Calculated properties

With HSE06 hybrid DFT, we obtain for the Sn_Si defect in beta-Si3N4 [P6_3/m, #176] (charge -1, spin 1/2, about Cs symmetry, nucleus: Si with 4 N at 1.68 to 1.76 Å, 3.07 Å from the atom with the most spin, mean of 2 alike) (remark: this charge is never the stable one) a local spin population from Voronoi analysis of 0.003 electrons, a net s-electron spin within the atom's projector augmented-wave sphere of -0.001 electrons and a spin-up minus spin-down p occupation in the atom's PAW sphere of -0.001 electrons.

Calculations on Te on O's site in β-Ga2O3 [C2/m] (on the O site with 3 Ga neighbours at a mean 1.91 Å, net spin 1 μB at charge +5 and 0 μB at charge +4) with DD-r2SCAN (remark: it has rearranged away from the named sites; one charge is never the lowest (negative U); the same atoms are lower as another defect; an unsure charge correction; such barriers missed their lab check, and real ones can be far lower) yield a Marcus-theory energy barrier to electron capture, initial charge +5 of 1.03 eV.

With harmonic transition-state theory on rev-vdW-DF2, we obtain for CH3C(CH)NCCH2* → CH3CCH* + CH2CN* on Si-terminated CoSi2(111) (remark: this method missed its lab check on barriers) a log10(kf/s⁻¹) at 200 °C of 0.7, a log10(kf/s⁻¹) at 300 °C of 2.8, a log10(kf/s⁻¹) at 400 °C of 4.3 and a log₁₀(k_−1/s⁻¹), reverse step, per site with θ = 1 for each reacting adsorbate, T = 300 °C of 3.9.

With r2SCAN meta-GGA, we obtain for an In atom (bonded to 5 O at 2.08 to 2.21 Å) in InGaZnO4 in the amorphous phase (undefected host, quenched structure no. 7) (remark: such values missed their lab check, which had only other elements; a learned potential made the glass) a ¹¹⁵In NQCC (C_Q) of 289 MHz and a η (EFG) of 0.54.